Computed values

With DFT-r2SCAN, we obtain for polar orthorhombic (Pca21) ZrO2 with Sc on 6.25% of the cation sites and compensating vacancies on 1.56% of the O sites ((001) film at -2% biaxial strain, one quasi-random Zr30Sc2O63 cell, single domain, axis 1 the long one and 3 along the polarization as counted from fluorite) (remark: not checked against measurements) a piezoelectric modulus e31 of -0.68 C/m2, a piezoelectric modulus e32 of -1.78 C/m2, a piezoelectric modulus e15 of -0.04 C/m2 and a piezoelectric modulus e24 of 0.85 C/m2.
With DFT-PBEsol, we obtain for wurtzite GaN with B on 16.7% of the cation sites ((0001) film at +1% biaxial strain, one quasi-random Ga40B8N48 cell, single domain) (remark: not checked against measurements; linear only in small strains) a piezoelectric modulus e31 of -0.18 C/m2, a piezoelectric modulus e15 of -0.11 C/m2 and a piezoelectric stress constant e31,f of a clamped thin film of -0.24 C/m2.
Calculations on ZrO2 (polar orthorhombic Pca2₁) doped with Gd on 6.25% of the cation sublattice and charge-balanced by vacancies on 1.56% of O sites ((111) film, -1% biaxial strain, Zr30Gd2O63 SQS cell, single domain, axis 1 = long axis, axis 3 ∥ P (fluorite reference)) with DFT (LDA) (remark: not checked against measurements; the polar phase is strongly distorted) yield a piezoelectric modulus e31 of 5.59 C/m2, a piezoelectric modulus e32 of -1.04 C/m2, a piezoelectric modulus e15 of 0.32 C/m2 and a piezoelectric modulus e24 of 1.61 C/m2.
Calculations on (Li, P)-codoped w-GaN with Li on 8.33% and P on 8.33% of cation sites (single-domain, fully relaxed Ga40Li4P4N48 supercell, one special quasi-random structure) with DFT-HSE06 (remark: not checked against measurements) yield a piezoelectric modulus e31 of -0.42 C/m2, a piezoelectric modulus e15 of -0.24 C/m2 and a piezoelectric stress constant e31,f of a clamped thin film of -0.50 C/m2.
With DFT-r2SCAN, we obtain for polar orthorhombic (Pca21) ZrO2 with Al on 18.8% of the cation sites and compensating vacancies on 4.69% of the O sites (stress-free, one quasi-random Zr26Al6O61 cell, single domain, axis 1 the long one and 3 along the polarization as counted from fluorite) (remark: not checked against measurements; the polar phase is strongly distorted) a piezoelectric modulus e31 of -0.44 C/m2, a piezoelectric modulus e32 of -1.03 C/m2, a piezoelectric modulus e15 of 0.00 C/m2 and a piezoelectric modulus e24 of 1.13 C/m2.
With DFT (LDA), we obtain for ZrO2, polar orthorhombic phase (Pca21) (single-domain (101) epitaxial film at +3% in-plane biaxial strain, 1 ∥ long axis, 3 ∥ polarization defined relative to the fluorite phase) (remark: not checked against measurements) a piezoelectric modulus e31 of -2.62 C/m2, a piezoelectric modulus e32 of -2.00 C/m2, a piezoelectric modulus e15 of -0.24 C/m2 and a piezoelectric modulus e24 of 0.94 C/m2.
Calculations on polar orthorhombic (Pca21) Hf0.5Zr0.5O2 with In on 12.5% of the cation sites and compensating vacancies on 3.12% of the O sites (stress-free, one quasi-random Hf14Zr14In4O62 cell, single domain, axis 1 the long one and 3 along the polarization as counted from fluorite) with r2SCAN+rVV10 (remark: not checked against measurements) yield a piezoelectric modulus e31 of 0.09 C/m2, a piezoelectric modulus e32 of -1.46 C/m2, a piezoelectric modulus e15 of 0.13 C/m2 and a piezoelectric modulus e24 of 0.72 C/m2.
With r2SCAN+rVV10, we obtain for HfO2 (polar orthorhombic Pca2₁) doped with Sr on 3.12% of the cation sublattice and charge-balanced by vacancies on 1.56% of O sites ((001) film, -3% biaxial strain, Hf31SrO63 SQS cell, single domain, axis 1 = long axis, axis 3 ∥ P (fluorite reference)) (remark: not checked against measurements) a piezoelectric modulus e31 of -0.64 C/m2, a piezoelectric modulus e32 of -1.74 C/m2, a piezoelectric modulus e15 of 0.02 C/m2 and a piezoelectric modulus e24 of 0.73 C/m2.
With r2SCAN+rVV10, we obtain for Hf0.5Zr0.5O2 (polar orthorhombic Pca2₁) doped with Ba on 3.12% of the cation sublattice and charge-balanced by vacancies on 1.56% of O sites ((111) film, +3% biaxial strain, Zr16Hf15BaO63 SQS cell, single domain, axis 1 = long axis, axis 3 ∥ P (fluorite reference)) (remark: not checked against measurements) a piezoelectric modulus e31 of -3.55 C/m2, a piezoelectric modulus e32 of -2.40 C/m2, a piezoelectric modulus e15 of -0.62 C/m2 and a piezoelectric modulus e24 of 0.53 C/m2.
Calculations on gadolinium- and germanium-doped Pca2_1 ZrO2 with the two dopants on 12.5% and 6.25% of the cation sites respectively and 3.12% of the O sites vacant for charge compensation (σ = 0, Zr26Gd4Ge2O62 SQS (one configuration), monodomain, direction 1 = longest axis, direction 3 = +P defined from the fluorite structure) with DFT-HSE06 (remark: not checked against measurements; the polar phase is strongly distorted) yield a piezoelectric modulus e31 of 0.27 C/m2, a piezoelectric modulus e32 of -0.67 C/m2, a piezoelectric modulus e15 of 0.05 C/m2 and a piezoelectric modulus e24 of 0.73 C/m2.
Calculations on polar orthorhombic (Pca21) Hf0.5Zr0.5O2 with Al on 12.5% of the cation sites, Si on 6.25% of the cation sites and compensating vacancies on 3.12% of the O sites (stress-free, one quasi-random Hf13Zr13Al4Si2O62 cell, single domain, axis 1 the long one and 3 along the polarization as counted from fluorite) with DFT-r2SCAN (remark: not checked against measurements; the polar phase is strongly distorted) yield a piezoelectric modulus e31 of -1.88 C/m2, a piezoelectric modulus e32 of -1.16 C/m2, a piezoelectric modulus e15 of -0.41 C/m2 and a piezoelectric modulus e24 of 0.81 C/m2.
Calculations on polar orthorhombic (Pca21) Hf0.5Zr0.5O2 with Sr on 3.12% of the cation sites and compensating vacancies on 1.56% of the O sites ((111) film at +3% biaxial strain, one quasi-random Zr16Hf15SrO63 cell, single domain, axis 1 the long one and 3 along the polarization as counted from fluorite) with DFT-PBEsol (remark: not checked against measurements) yield a piezoelectric modulus e31 of -2.55 C/m2, a piezoelectric modulus e32 of -2.22 C/m2, a piezoelectric modulus e15 of -0.45 C/m2 and a piezoelectric modulus e24 of 0.79 C/m2.
Calculations on (Li, Nb)-codoped w-GaN with Li on 12.5% and Nb on 12.5% of cation sites (single-domain, fully relaxed Ga36Li6Nb6N48 supercell, one special quasi-random structure) with DFT-HSE06 (remark: not checked against measurements) yield a piezoelectric modulus e31 of -0.54 C/m2, a piezoelectric modulus e15 of -0.17 C/m2 and a piezoelectric stress constant e31,f of a clamped thin film of -0.33 C/m2.
With DFT-PBEsol, we obtain for ZrO2:(Al,Ta) in the polar Pca2₁ phase, on 6.25% and 6.25% of cation sites respectively ((001) film, -2% biaxial strain, Zr28Al2Ta2O64 SQS cell, single domain, axis 1 = long axis, axis 3 ∥ P (fluorite reference)) (remark: not checked against measurements) a piezoelectric modulus e31 of -1.33 C/m2, a piezoelectric modulus e32 of -2.07 C/m2, a piezoelectric modulus e15 of -0.15 C/m2 and a piezoelectric modulus e24 of 0.87 C/m2.
With DFT (LDA), we obtain for polar orthorhombic (Pca2_1) ZrO2, Ge on 6.25% of cation sites, uncompensated O vacancies on 3.12% of O sites (σ = 0, Zr30Ge2O62 SQS (one configuration), monodomain, direction 1 = longest axis, direction 3 = +P defined from the fluorite structure) (remark: not checked against measurements) a piezoelectric modulus e31 of -2.43 C/m2, a piezoelectric modulus e32 of -2.68 C/m2, a piezoelectric modulus e15 of -0.84 C/m2 and a piezoelectric modulus e24 of 0.65 C/m2.
Calculations on wurtzite AlN with 33.3% Sb on the cation sublattice (single-domain, fully relaxed Al32Sb16N48 supercell, one special quasi-random structure) with DFT-HSE06 (remark: not checked against measurements) yield a piezoelectric modulus e31 of 0.05 C/m2, a piezoelectric modulus e15 of -0.18 C/m2 and a piezoelectric stress constant e31,f of a clamped thin film of -0.13 C/m2.
With DFT-PBEsol, we obtain for wurtzite GaN with 25% Sb on the cation sublattice (single-domain, fully relaxed Ga36Sb12N48 supercell, one special quasi-random structure) (remark: not checked against measurements; the gap is narrow, which makes responses unsure) a piezoelectric modulus e31 of 0.34 C/m2, a piezoelectric modulus e15 of -0.21 C/m2 and a piezoelectric stress constant e31,f of a clamped thin film of 0.51 C/m2.
Calculations on gadolinium- and germanium-doped Pca2_1 ZrO2 with the two dopants on 6.25% and 3.12% of the cation sites respectively and 1.56% of the O sites vacant for charge compensation (σ = 0, Zr29Gd2GeO63 SQS (one configuration), monodomain, direction 1 = longest axis, direction 3 = +P defined from the fluorite structure) with DFT-HSE06 (remark: not checked against measurements) yield a piezoelectric modulus e31 of -1.04 C/m2, a piezoelectric modulus e32 of -1.37 C/m2, a piezoelectric modulus e15 of 0.01 C/m2 and a piezoelectric modulus e24 of 0.74 C/m2.
Calculations on lanthanum- and titanium-doped Pca2_1 ZrO2 with the two dopants on 12.5% and 6.25% of the cation sites respectively and 3.12% of the O sites vacant for charge compensation (σ = 0, Zr26La4Ti2O62 SQS (one configuration), monodomain, direction 1 = longest axis, direction 3 = +P defined from the fluorite structure) with DFT-r2SCAN (remark: not checked against measurements; the polar phase is strongly distorted) yield a piezoelectric modulus e31 of 1.00 C/m2, a piezoelectric modulus e32 of -0.69 C/m2, a piezoelectric modulus e15 of 0.40 C/m2 and a piezoelectric modulus e24 of 1.66 C/m2.
With DFT-r2SCAN, we obtain for polar orthorhombic HfO2 with Ce substituting for 6.25% of the cations ((001) film, -3% biaxial strain, Hf30Ce2O64 SQS cell, single domain, axis 1 = long axis, axis 3 ∥ P (fluorite reference)) (remark: not checked against measurements) a piezoelectric modulus e31 of -0.73 C/m2, a piezoelectric modulus e32 of -1.51 C/m2, a piezoelectric modulus e15 of 0.05 C/m2 and a piezoelectric modulus e24 of 0.85 C/m2.
With DFT-PBEsol, we obtain for Hf0.5Zr0.5O2 (polar orthorhombic Pca2₁) doped with Sc on 6.25% of the cation sublattice and charge-balanced by vacancies on 1.56% of O sites ((001) film, -3% biaxial strain, Hf15Zr15Sc2O63 SQS cell, single domain, axis 1 = long axis, axis 3 ∥ P (fluorite reference)) (remark: not checked against measurements) a piezoelectric modulus e31 of -0.28 C/m2, a piezoelectric modulus e32 of -1.69 C/m2, a piezoelectric modulus e15 of 0.08 C/m2 and a piezoelectric modulus e24 of 0.93 C/m2.
Calculations on wurtzite Al0.67Sc0.33N co-doped with Be on 8.33% of cation sites and O on 8.33% of anion sites (single-domain, fully relaxed Al28Sc16Be4N44O4 supercell, one special quasi-random structure) with DFT-PBEsol (remark: not checked against measurements) yield a piezoelectric modulus e31 of -0.59 C/m2, a piezoelectric modulus e15 of -0.16 C/m2 and a piezoelectric stress constant e31,f of a clamped thin film of -2.39 C/m2.
Calculations on (Ca, Hf)-codoped w-Al0.67Sc0.33N with Ca on 8.33% and Hf on 8.33% of cation sites (single-domain, fully relaxed Al24Sc16Hf4Ca4N48 supercell, one special quasi-random structure) with DFT-PBEsol (remark: not checked against measurements) yield a piezoelectric modulus e31 of -0.86 C/m2, a piezoelectric modulus e15 of -0.18 C/m2 and a piezoelectric stress constant e31,f of a clamped thin film of -5.07 C/m2.
Calculations on wurtzite AlN with 41.7% Sc on the cation sublattice ((0001) film, ε_xx = ε_yy = -1%, single SQS cell (Al28Sc20N48), single ferroelectric domain) with r2SCAN+rVV10 (remark: not checked against measurements) yield a piezoelectric modulus e31 of -0.78 C/m2, a piezoelectric modulus e15 of -0.28 C/m2 and a piezoelectric stress constant e31,f of a clamped thin film of -2.50 C/m2.